Calculated properties

- splitting of Ru(C2H5)(CO)* into co-products Ru(CO)* and C2H5* on the (10-15) face of ruthenium: rev-vdW-DF2 (remark: this method puts whole depositions too far uphill) reaction energy (each species adsorbed separately) -0.13 eV
- tungsten cobalt phosphide (WCoP) [Pnma], r2SCAN-relaxed structure, b < a < c: HSE06 hybrid DFT product ρλ of resistivity and mean free path (constant mean free path, along a) 55.3 ×10⁻¹⁶ Ω m², product ρλ of resistivity and mean free path (constant mean free path, along b) 15.5 ×10⁻¹⁶ Ω m², product ρλ of resistivity and mean free path (constant mean free path, along c) 26.0 ×10⁻¹⁶ Ω m², product ρλ of resistivity and mean free path (constant mean free path, from the conductivity's mean over directions) 24.7 ×10⁻¹⁶ Ω m²
- the reaction SiN* → N* + Si* on Si-terminated PtSi(011) (axes b < a < c): harmonic transition-state theory on optB88-vdW//rev-vdW-DF2 (remark: the same calculation in rev-vdW-DF2 missed its lab check on barriers; the surface itself rearranges) log10 of the forward rate constant in s⁻¹ (200 °C) -0.6, log10 of the forward rate constant in s⁻¹ (300 °C) 1.8, log10 of the forward rate constant in s⁻¹ (400 °C) 3.4, log10 of the backward rate constant in s⁻¹ (300 °C, per site at unit coverages) 10.8
- amorphous SiO2 with 4.1 Si-CH3 groups/nm², surface C atom (bonded to 3 H, and to C of the adsorbate; 1.7 Å below the adsorbate-free surface's top heavy atom) beside reacted acetic acid (turned into C3H7O2 (with CH3 from the slab, on Si)), adsorption density 0.69 nm⁻²: PBEsol ΔSCF on r2SCAN+rVV10 geometries (remark: its lab check passed, but had no case like this; one small patch, and a learned potential made the glass; other products may be lower) core-level C 1s binding energy (from the vacuum level of the adsorbate-free surface, calibrated to one measured line) 289.31 eV